Calculated properties

## MgCd3OTe3 in Pm
PBEsol results
calculated bandgap energy: 0.00 eV

## ZrPt2Se6 in P-3m1
r²SCAN+D3(BJ) results
calculated bandgap energy: 0.00 eV

## AlSbO4 in I-4
r2SCAN results
calculated bandgap energy: 3.83 eV

## pyrochlore calcium pyrotantalate, under uniaxial strain of -4.5% in the [111] direction
HSE06 results
calculated bandgap energy: 3.68 eV

## Mo4Nb2PtRh in Pmmm, orthorhombic
LDA results
calculated bandgap energy: 0.00 eV

## BN in F-43m, +2% uniaxial strain along [001]
HSE06 results
calculated bandgap energy: 5.71 eV
observed: unstrained BN (cubic (zincblende), F-43m): band gap = 6.0 eV (indirect)

## SSeSr2 in P4/mmm, tetragonal
DD-RSH-CAM results
calculated bandgap energy: 3.83 eV

## BaMgAu2In2 in P-3m1
HSE06 results
calculated bandgap energy: 0.00 eV

## Na2CaSnSTe3 in Cm, +3% biaxial strain in the (100) plane, other dimensions held
rSCAN results
calculated bandgap energy: 1.21 eV

## In2Ga2S3Se in R3m
r²SCAN+D3(BJ) results
calculated bandgap energy: 1.26 eV

## HfInZnZr in P4mm, tetragonal
HSE03 results
calculated bandgap energy: 0.00 eV

## AlN5Sb4 in R3m, rhombohedral, in the In4AlN5 lattice
HSE06 results
calculated bandgap energy: 0.00 eV